Computed values

Formula & System & Functional & N↑ − N↓ in the atom's Voronoi cell [electrons] \\
\hline
4H-silicon carbide & Mo interstitial, 4H polytype, charge +1, spin 1/2, about C3v symmetry, nucleus: Mo with 6 Si at 2.19 to 2.57 Å and 6 C at 2.19 to 2.31 Å, part of the defect and with the most spin & DD-PBE0 on HSE06 geometries & 0.576 \\